According to DFT (r2SCAN), Pd₂SrAs₂ (I4/mmm, No. 139) has a L* value of 72, a colour parameter a* of 1, a CIE 1976 b* coordinate of 3 and a metric chroma C*ab of 3.
At the DFT (r2SCAN) level, Pd6Ag5Sn (P2/m) shows a L* value of 81, a colour parameter a* of 2, a CIE 1976 b* coordinate of 5 and a metric chroma C*ab of 5.
According to DFT (r2SCAN), PtRhRuW (Pmmm, No. 47) has a L* value of 85, a colour parameter a* of 0.00, a CIE 1976 b* coordinate of 0.00 and a metric chroma C*ab of 0.00.
At the DFT (r2SCAN) level, Pt₆Ba₂GeSb (R3̄m, No. 166) shows a L* value of 74, a colour parameter a* of 0.00, a CIE 1976 b* coordinate of -1 and a metric chroma C*ab of 1.
According to r2SCAN+rVV10, Zr₂PdSe₆ (C2/m, No. 12) has a L* value of 66, a colour parameter a* of -3, a CIE 1976 b* coordinate of 5 and a metric chroma C*ab of 5.
At the DFT (r2SCAN) level, SnAu₂Ca₂ (C2/c, No. 15) shows a L* value of 82, a colour parameter a* of -1, a CIE 1976 b* coordinate of 4 and a metric chroma C*ab of 4.
According to DFT (r2SCAN), Ni₆MoTa (Pmm2, No. 25) has a L* value of 82, a colour parameter a* of 1, a CIE 1976 b* coordinate of -1 and a metric chroma C*ab of 1.
According to DFT (r2SCAN), Zn₄Pt₁₅Sb (P4/mmm, No. 123) has a L* value of 83, a colour parameter a* of -1, a CIE 1976 b* coordinate of 2 and a metric chroma C*ab of 2.
According to DFT (r2SCAN), Rh₃Sc₂Si₅ (Ibam, No. 72) has a L* value of 72, a colour parameter a* of 2, a CIE 1976 b* coordinate of -2 and a metric chroma C*ab of 2.
According to DFT (r2SCAN), SnAg₄Mg (Cmmm, No. 65) has a L* value of 85, a colour parameter a* of 1, a CIE 1976 b* coordinate of 0.00 and a metric chroma C*ab of 1.
At the DFT (r2SCAN) level, HfTiRh (P4/mmm) shows a L* value of 81, a colour parameter a* of 0.00, a CIE 1976 b* coordinate of 1 and a metric chroma C*ab of 1.
According to DFT (r2SCAN), GaCa₂Si₂ (C2/m, No. 12) has a L* value of 70, a colour parameter a* of -2, a CIE 1976 b* coordinate of -4 and a metric chroma C*ab of 4.
According to DFT (r2SCAN), Pd₅MgSi (P4/mmm, No. 123) has a L* value of 80, a colour parameter a* of 2, a CIE 1976 b* coordinate of -1 and a metric chroma C*ab of 2.
At the DFT (r2SCAN) level, Al₂Ag₂MgCa (P3̄m1, No. 164) shows a L* value of 80, a colour parameter a* of 5, a CIE 1976 b* coordinate of -8 and a metric chroma C*ab of 9.
At the DFT (r2SCAN) level, InY₂Si₂ (P4/mbm, No. 127) shows a L* value of 77, a colour parameter a* of 3, a CIE 1976 b* coordinate of -2 and a metric chroma C*ab of 4.
According to DFT (r2SCAN), ZrCu4ZnAl2 (R-3m) has a L* value of 78, a colour parameter a* of -2, a CIE 1976 b* coordinate of 3 and a metric chroma C*ab of 4.
At the DFT (r2SCAN) level, CuPd₆Sc (Fm3̄m, No. 225) shows a L* value of 80, a colour parameter a* of -2, a CIE 1976 b* coordinate of -5 and a metric chroma C*ab of 6.
According to DFT (r2SCAN), In₅IrY (P4/mmm, No. 123) has a L* value of 80, a colour parameter a* of 1, a CIE 1976 b* coordinate of 1 and a metric chroma C*ab of 2.
At the r2SCAN+rVV10 level, AuSnTe3 (P-1) shows a L* value of 74, a colour parameter a* of 0.00, a CIE 1976 b* coordinate of -5 and a metric chroma C*ab of 5.
According to DFT (r2SCAN), ScRhSn4 (I4/mcm) has a L* value of 79, a colour parameter a* of 0.00, a CIE 1976 b* coordinate of 4 and a metric chroma C*ab of 4.
According to DFT (r2SCAN), Li₄YbB₂O₆ (Pnnm, No. 58) has a L* value of 35, a colour parameter a* of 0.00, a CIE 1976 b* coordinate of 6 and a metric chroma C*ab of 6.
At the DFT (r2SCAN) level, Rh₃YB₂ (P6/mmm, No. 191) shows a L* value of 78, a colour parameter a* of 1, a CIE 1976 b* coordinate of 7 and a metric chroma C*ab of 7.
According to DFT (r2SCAN), Al₉Ga₂Zn (P4/mmm, No. 123) has a L* value of 96, a colour parameter a* of 0.00, a CIE 1976 b* coordinate of -1 and a metric chroma C*ab of 1.
According to DFT (r2SCAN), InCo₄Yb₇Ge₁₂ (P4/m, No. 83) has a L* value of 73, a colour parameter a* of 0.00, a CIE 1976 b* coordinate of -2 and a metric chroma C*ab of 2.